Simulation summary

O dangling bond (backed by three Hf) near the interface of amorphous HfO2 on monolayer MoS2, 1.5 Å into the amorphous HfO2 from interface 2; HSE06+D3(BJ) (remark: one site in one model; this method missed its lab check); isotropic 17O hyperfine splitting constant of the atom bearing the most spin density, in the 0 charge state -56.7 MHz
Sb3 cluster on W(110), lowest form found, unreacted with the surface; r²SCAN+rVV10 (remark: this method missed its lab check); average adatom–adatom binding energy per atom of the cluster, isolated-adatom reference (positive = attractive) -0.17 eV; E_(N−1) + E1 − EN (adsorbed clusters and isolated adatom) -0.28 eV; binding energy per atom relative to free atoms (positive = bound) 4.76 eV
clean monoclinic ZrO2(-111) surface, top Zr atom (originally bonded to 6 O) carrying 4 CH3COO (the surface has 4 H on its O atoms), 1.33 nm² cell; r²SCAN+rVV10 (remark: a state may be metastable); Bader charge on Zr 2.75 e; total Bader charge of the ligands -2.97 e; outward movement of the Zr atom 0.25 Å; shortest zirconium–surface bond length 2.12 Å; remaining surface coordination of the Zr atom, ligands excluded 5
amorphous InGaZnO4 (cooled at 270 K/ps), H atom (of a hydroxyl; nearest O at 0.970 and 2.08 Å; its O has In at 2.14 Å (which has 6 O), In at 2.45 Å (6 O)) at interstitial H (charge -1; as a hydroxyl; nearest metals Zn at 2.5 Å, In at 2.7 Å, Ga at 2.9 Å, In at 3.0 Å and In at 3.0 Å); HSE06 on r²SCAN geometries (remark: such values missed their lab check, which had only other elements; a learned potential made the glass; it may ionize in a larger cell; metals trap two of the electrons, and in HSE06 such forms are almost never as stable as charge +1); nuclear quadrupole coupling constant C_Q of ²H 0.283 MHz; EFG tensor asymmetry 0.03
a-SiC:H (42 at.% H, Si40C44H60), reaction Si-H + H2 → Si-H + H2 of one molecule with one Si-H bond, at one 1.47 Å bond picked for a low transition state, with the attacked Si bonded to 1 H and 3 C, and the leaving H to 1 Si; r²SCAN+rVV10 (remark: the glass is a bond-switching model); ZPE correction to the energy of the reactant complex (relative to the isolated molecule and pristine glass) 0.09 eV
HfO2 (amorphous, 6.7 surface OH per nm²), surface O atom (bonded to H and Hf, and to Sn of the adsorbate; donating an H bond to O; 1.7 Å below the adsorbate-free surface's top heavy atom; one of 2 alike) beside reacted Sn(NMe2)4 (turned into C8H25N4Sn (with H from the slab, on Hf and O)), coverage 0.84 per nm²; PBEsol ΔSCF on r²SCAN+rVV10 geometries (remark: its lab check passed, but had no case like this; one small patch, and a learned potential made the glass; other products may be lower); O 1s BE (vs. E_vac of the adsorbate-free surface, one-point calibration to experiment) 536.13 eV; EB(O 1s) − EB(substrate O 1s) 1.62 eV
the gas-phase reaction WBr4 + H2 → WHBr3 + HBr; ωB97M(2)//PBE0-D3(BJ) (remark: not checked against measurements); ΔH_298K for the reaction 111.9 kJ/mol
amorphous In-Ga-Zn-O (In:Ga:Zn = 4:2:3), O atom (bonded to 3 In; 3.31 Å from the defect) at an O vacancy (charge 0; the missing O was bonded to 3 In; nearest metals In at 1.5 Å, In at 2.1 Å, In at 2.5 Å, Zn at 2.8 Å and Zn at 3.3 Å); HSE06 on r²SCAN geometries (remark: such values missed their lab check; a learned potential made the glass); C_Q(¹⁷O) 4.71 MHz
free pair of neutral sulfur and barium atoms, lowest electronic state found, the interaction energy over the bare nuclei's repulsion; scalar-relativistic r²SCAN (remark: not checked against measurements); screening function of the repulsive pair potential at 2 Å -0.000271; screening function of the repulsive pair potential at 2.2 Å -0.000695
a-Al2O3 with an OH site density of 7.2 sites/nm², reaction Mo(MeCp)(CO)2(NO) → Mo(MeCp)(CO)(NO)* + CO (Mo(MeCp)(CO)2(NO) = dicarbonyl(methylcyclopentadienyl)(nitrosyl)molybdenum) at a full inhibitor layer of aniline (bound by aniline + OH* → C6H6N* + H2O; 4.5 per nm²), 1.11 nm² cell, gas at 10 Pa; transition-state theory on r²SCAN+rVV10 (remark: not checked against measurements; a structure isn't fully relaxed; a surface atom is drawn up, over an unknown barrier; from a constrained structure, not a true saddle; one patch of a glass that a learned potential made; the slab has a lower form; with estimated vibrations); log10(ν / s⁻¹) of the reaction out of the adsorbed state at 250 °C 11.3; common logarithm of the forward reaction rate coefficient (per second, from the adsorbed state) at 250 °C -48.3
polar orthorhombic (Pca21) HfO2 with Ba on 3.12% of the cation sites and compensating vacancies on 1.56% of the O sites, (111) film at -3% biaxial strain, one quasi-random Hf31BaO63 cell; r2SCAN meta-GGA (remark: not checked against measurements); ⟨ε^S⟩, static relative permittivity 20.8; static dielectric constant perpendicular to the film plane at constant strain 23.1; ε∞ (mean) 4.72; clamped static relative permittivity along a (long axis) 18.4; static dielectric constant along b at fixed strain 21.1; clamped static relative permittivity along the polar axis c 22.9
a 3-layer stack of GaS in AbbA BccB AbbA stacking, sites lettered from the bottom, anions in capitals; optB86b-vdW (remark: not checked against measurements); vdW gap d_vdW between layers 1 and 2 from the bottom (atomic plane to atomic plane) 3.126 Å; vdW gap d_vdW between layers 2 and 3 from the bottom (atomic plane to atomic plane) 3.126 Å
the transition state of the gas-phase reaction Al(CH3CH(CH3)O)(CH3)2 + cyclo[NHSiH2NHSiH2] → Al(cyclo[NSiH2NHSiH2])(CH3)2 + CH3CH(CH3)OH, singlet path; second reactant: a molecular model of a silazane ring of two Si; surface modeled: silicon nitride; ωB97X-D3(BJ); breaking Al–O bond length 1.88 Å; bond order (Mayer) of the Al–O bond undergoing cleavage 0.66; breaking H–N bond length 1.31 Å; bond order (Mayer) of the H–N bond undergoing cleavage 0.40; r_Al–N (forming bond) 1.94 Å; Mayer's bond order for the nascent aluminum-nitrogen bond 0.65
polar o-phase of Hf0.5Zr0.5O2 (Pca2_1) with Sn substituting 6.25% of the cations and 3.12% of the O sites left vacant without charge compensation, stress-free, one quasi-random Hf15Zr15Sn2O62 cell; HSE06 hybrid DFT (remark: not checked against measurements); ⟨ε^S⟩, static relative permittivity 23.7; ε∞ (mean) 4.71; clamped static relative permittivity along a (long axis) 21.1; static dielectric constant along b at fixed strain 24.9; clamped static relative permittivity along the polar axis c 25.2
interstitial O in a non-crystalline In-Ga-Zn mixed oxide (In:Ga:Zn = 2:1:1 by moles of metal), at a site where it rests at charge 0 as a peroxide ion, with O bonded to Ga at 1.87 Å, In at 2.22 Å, and O bonded to Zn at 2.12 Å, In at 2.13 Å, In at 2.50 Å, Fermi level at the conduction band minimum, against ½O2; DD-PBE0 (remark: a learned potential made the glass; not checked against measurements, and a related check on crystals missed; one site in one model); ΔEf (charge 0) 1.29 eV
zinc-blende SiGe, V(Ge)–V(Si) complex, an ordered alloy, charge -3, spin 1/2, about C1 symmetry, nucleus: Si with 4 Ge at 2.41 to 2.45 Å, 5.57 Å from the atom with the most spin; HSE06 hybrid DFT (remark: sensitive to the k-mesh; rough, as it's sensitive to the k-mesh; the isotropic part lacks core polarization); smallest-magnitude principal value of the ²⁹Si hyperfine tensor -27.6 MHz; intermediate-magnitude principal value of the ²⁹Si hyperfine tensor -28.2 MHz; silicon-29 hyperfine interaction along the principal axis of strongest coupling -40.3 MHz
interstitial H in a non-crystalline In-Ga-Sn mixed oxide (In:Ga:Sn = 4:1:1 by moles of metal), 155-atom sample no. 1, Fermi level at the conduction band minimum, against ½H2; HSE06 (relaxed in HSE06) (remark: a learned potential made the glass; not checked against measurements); minimum formation energy among the sites for charge +1 -1.45 eV; ΔEf(q = -1) at the lowest-energy site, with q = -1 limited to the hydride 1.13 eV; formation energy of a hydroxyl with two nearby trapped electrons at the most stable site in charge state -1 -0.06 eV
gas-phase reaction SbCl3(NH3) → SbCl3 + NH3; a collision-limit estimate on ωB97M-V//PBE0-D3(BJ) (remark: not checked against measurements; at the collision or kT/h limit); log10(k∞,max/s⁻¹) at 400 °C 13.1
amorphous In-Ga-Zn-O (In:Ga:Zn = 3:1:2), O atom (bonded to 2 In and 2 Zn; 3.54 Å from the defect) at an O vacancy (charge +2; the missing O was bonded to 3 In; nearest metals In at 2.1 Å, In at 2.2 Å, In at 2.6 Å, In at 2.7 Å and Zn at 3.6 Å); r2SCAN meta-GGA (remark: such values missed their lab check; a learned potential made the glass); C_Q(¹⁷O) -2.00 MHz; EFG tensor asymmetry 0.79
surface decomposition of AlHCl2* to AlHCl* + Cl* on the Al termination of Al3Ti(110); rev-vdW-DF2; r(Al···Cl) of the scissile bond in the transition structure 2.99 Å; ν_imag of the transition state (magnitude, slab frozen) 79 cm⁻¹; q_Bader(ads) at the TS -1.43 e; zero-point energy contribution to the forward activation barrier -0.02 eV
Al in Fm-3m, interstitial B; r²SCAN + defect scattering theory; residual resistivity increase per at.% of defects, dilute limit 3.35 μΩ cm per at.%
quartz (SiO2) in #154, Ag(Si); G₀W₀@r²SCAN + r²SCAN relaxation energies (remark: less sure for a partly filled d or f shell; the host's gap may be too narrow; not converged with the cell's size; not checked against measurements); (−/0) level relative to the valence band maximum 3.92 eV
clean silicon (001) 2×1 surface under an equibiaxial in-plane strain of −1.5%, reaction Sb (second layer) + Si (top layer) → Sb (top layer) + Si (second layer) (direct exchange between the top two layers; the two bonded atoms swap places directly, with no adatom or vacancy to help), 2.29 nm² cell; HSE06-D3(BJ)//r²SCAN+rVV10 (remark: not checked against measurements; its electronic state is in doubt); ΔE‡ 0.87 eV; backward reaction barrier 2.07 eV
substitutional N on the O site in amorphous In-Zn-O (In:Zn = 1:1), at an O site originally bonded to In at 2.08 Å, In at 2.09 Å, In at 2.26 Å, In at 2.33 Å; HSE06 hybrid DFT (remark: a learned potential made the glass; not checked against measurements, and a related check on crystals missed; a single hole may be bound too weakly; one site in one model; includes a lasting rearrangement of the glass); defect correlation energy U_eff -0.02 eV
polar orthorhombic (Pca21) ZrO2 with Pb on 9.38% of the cation sites and compensating vacancies on 4.69% of the O sites, stress-free, one quasi-random Zr29Pb3O61 cell; r2SCAN meta-GGA (remark: not checked against measurements); lattice parameter a 5.338 Å; cell length b 5.070 Å; lattice parameter c 5.164 Å
M-phase (P21/c) HfO2 (-111) film with 6 layers of metal ions and vacuum on both sides, bare, doped with 1 Nb for Hf and 1 N for O per 44 Å² cell, dopants in the outermost cation layer; LDA on r²SCAN+rVV10 geometries (remark: not checked against measurements); solution energy (taking up monoclinic NbON and giving off monoclinic HfO2) 0.107 eV per Nb; dopant-induced shift in the vacuum-level step ΔE_vac (dopant side minus far side) -0.20 eV
free pair of neutral bromine and tantalum atoms, lowest electronic state found, relative to the separate atoms; scalar-relativistic Hartree-Fock (remark: not checked against measurements; lacks spin-orbit coupling, which matters here); pair interaction energy at an interatomic distance of 1.1 Å 137.1 eV; pair interaction energy at an interatomic distance of 1.2 Å 90.63 eV; pair interaction energy at an interatomic distance of 1.3 Å 59.99 eV; pair interaction energy at an interatomic distance of 1.4 Å 39.25 eV; pair interaction energy at an interatomic distance of 1.5 Å 25.38 eV; pair interaction energy at an interatomic distance of 1.6 Å 15.96 eV
loss of one H atom from adsorbed CH3NHC to the Ir(111) surface, leaving CH3NC* and H*; optB88-vdW//rev-vdW-DF2 (remark: not checked against measurements); ΔrE for separately adsorbed species 0.33 eV
Mo(CH2CHCHCH2)(CH2CHCCH2)/Mo(110); optB88-vdW//rev-vdW-DF2 (remark: the same calculation in rev-vdW-DF2 missed its lab check); formation energy w.r.t. Mo(s) + CH4(g) + H2(g) 5.52 eV
amorphous In-Ga-Zn-O (In:Ga:Zn = 3:1:1), O atom (bonded to 1 In, 1 Ga and 1 Zn; 2.17 Å from the defect) at interstitial H (charge +1; as a hydroxyl; nearest metals In at 2.6 Å, Zn at 2.7 Å, In at 2.7 Å, Ga at 2.7 Å and In at 2.8 Å); r2SCAN meta-GGA (remark: such values missed their lab check; a learned potential made the glass); C_Q(¹⁷O) 3.34 MHz; EFG tensor asymmetry 0.69
amorphous In-Ga-Zn-O (In:Ga:Zn = 2:1:2), O atom (bonded to 2 In and 1 Zn; 2.85 Å from the defect) at an O vacancy holding one H (charge +1; as H on metal; the missing O was bonded to 3 In and 1 Zn; nearest metals Zn at 1.8 Å, In at 2.2 Å, In at 2.4 Å, In at 2.6 Å and In at 3.2 Å); LAK on r²SCAN geometries (remark: such values missed their lab check; a learned potential made the glass); C_Q(¹⁷O) -2.69 MHz
AlZr in #63, random substitution of aluminum by zirconium, 6.2 per 100 lattice sites, or 12% of the Al sites; DFT (PBEsol); density of states at the Fermi level 0.74 states/(eV atom)